r2SCAN meta-GGA predicts that orthorhombic Na2BeCl4 (Pnma) has a Cl 3p orbital occupancy per atom of 5.5 and a VBM-referenced center of mass of the occupied Cl 3p partial DOS of -1.10 eV.

r2SCAN meta-GGA gives orthorhombic La2YSn7 (Cmmm) a La 5d orbital occupancy per atom of 2.3, a DOS-weighted average of E − EF over occupied La 5d states of -2.02 eV, a La 4f orbital occupancy per atom of 0.1, a DOS-weighted average of E − EF over occupied La 4f states of -1.38 eV, an Y 4d orbital occupancy per atom of 2.3 and a DOS-weighted average of E − EF over occupied Y 4d states of -2.47 eV.

r²SCAN+U predicts that BaLa8CoSi6O26 (P1) has a Ba 5p orbital occupancy per atom of 5.9, a VBM-referenced center of mass of the occupied Ba 5p partial DOS of -10.07 eV, a La 5d orbital occupancy per atom of 1.1, a VBM-referenced center of mass of the occupied La 5d partial DOS of -2.56 eV, a La 4f orbital occupancy per atom of 0.2 and a VBM-referenced center of mass of the occupied La 4f partial DOS of -1.60 eV.

r2SCAN meta-GGA gives MgZnO2 (P3m1) a Zn 3d orbital occupancy per atom of 9.9, a VBM-referenced center of mass of the occupied Zn 3d partial DOS of -4.64 eV, an O 2p orbital occupancy per atom of 5.4 and a VBM-referenced center of mass of the occupied O 2p partial DOS of -2.18 eV.

r2SCAN meta-GGA predicts that trigonal Na3H2Cl (P-3m1) has a H 1s orbital occupancy per atom of 1.6, a VBM-referenced center of mass of the occupied H 1s partial DOS of -0.52 eV, a Cl 3p orbital occupancy per atom of 5.8 and a VBM-referenced center of mass of the occupied Cl 3p partial DOS of -2.22 eV.

r2SCAN meta-GGA predicts that Ag2CdSiO4 (I-4) has an Ag 4d orbital occupancy per atom of 9.9, a VBM-referenced center of mass of the occupied Ag 4d partial DOS of -2.52 eV, a Cd 4d orbital occupancy per atom of 9.9, a VBM-referenced center of mass of the occupied Cd 4d partial DOS of -7.83 eV, a Si 3p orbital occupancy per atom of 0.9 and a VBM-referenced center of mass of the occupied Si 3p partial DOS of -5.06 eV.

r²SCAN+U predicts that CsFeCl3·2H2O (Pcca) has a Cs 5p orbital occupancy per atom of 6.0, a VBM-referenced center of mass of the occupied Cs 5p partial DOS of -7.42 eV, a Fe 3d orbital occupancy per atom of 6.2, a VBM-referenced center of mass of the occupied Fe 3d partial DOS of -3.35 eV, an O 2p orbital occupancy per atom of 5.0 and a VBM-referenced center of mass of the occupied O 2p partial DOS of -5.64 eV.

r2SCAN meta-GGA predicts that hexagonal Ca2Au7Zn12 (P-6) has an Au 5d orbital occupancy per atom of 9.8, a DOS-weighted average of E − EF over occupied Au 5d states of -5.09 eV, a Zn 3d orbital occupancy per atom of 10 and a DOS-weighted average of E − EF over occupied Zn 3d states of -7.59 eV.

r²SCAN+U gives Mg30FeAlO32 (P4/mmm) a Fe 3d orbital occupancy per atom of 6.9, a VBM-referenced center of mass of the occupied Fe 3d partial DOS of -1.50 eV, an Al 3p orbital occupancy per atom of 0.7, a VBM-referenced center of mass of the occupied Al 3p partial DOS of -7.76 eV, an O 2p orbital occupancy per atom of 5.5 and a VBM-referenced center of mass of the occupied O 2p partial DOS of -5.97 eV.

r2SCAN meta-GGA gives tetragonal Ta3V4Sn (P4/mmm) a Sn 5p orbital occupancy per atom of 3.2 and a DOS-weighted average of E − EF over occupied Sn 5p states of -3.67 eV.

r²SCAN+rVV10 gives tetragonal CsPbI2Cl (P4/mmm) a Cs 5p orbital occupancy per atom of 6.0, a VBM-referenced center of mass of the occupied Cs 5p partial DOS of -8.53 eV, a Pb 6s orbital occupancy per atom of 1.9, a VBM-referenced center of mass of the occupied Pb 6s partial DOS of -7.33 eV, a Pb 6p orbital occupancy per atom of 1.5 and an I 5p orbital occupancy per atom of 5.4.

r²SCAN+rVV10 predicts that triclinic C8H20Cl5Hg2N (P-1) has a C 2p orbital occupancy per atom of 3.1, a VBM-referenced center of mass of the occupied C 2p partial DOS of -4.01 eV, a Cl 3p orbital occupancy per atom of 5.6 and a VBM-referenced center of mass of the occupied Cl 3p partial DOS of -1.24 eV.

r2SCAN meta-GGA predicts that monoclinic Y4Ge2SeS (P2/m) has an Y 4d orbital occupancy per atom of 1.9, a Ge 4s orbital occupancy per atom of 1.4, a DOS-weighted average of E − EF over occupied Ge 4s states of -7.84 eV, a Ge 4p orbital occupancy per atom of 3.3, a DOS-weighted average of E − EF over occupied Ge 4p states of -1.39 eV and a Se 4p orbital occupancy per atom of 4.7.

r²SCAN+rVV10 gives monoclinic Cs2CePa2Se6 (C2/m) a Pa 5f orbital occupancy per atom of 1.9, a DOS-weighted average of E − EF over occupied Pa 5f states of -1.12 eV, a Se 4p orbital occupancy per atom of 4.6 and a DOS-weighted average of E − EF over occupied Se 4p states of -3.67 eV.

r²SCAN+rVV10 predicts that monoclinic C10H20N4O6 (P21/c) has a N 2p orbital occupancy per atom of 3.6 and a VBM-referenced center of mass of the occupied N 2p partial DOS of -4.69 eV.

r2SCAN meta-GGA predicts that Ba2AgSn (P21/m) has a Sn 5p orbital occupancy per atom of 4.1 and a DOS-weighted average of E − EF over occupied Sn 5p states of -1.29 eV.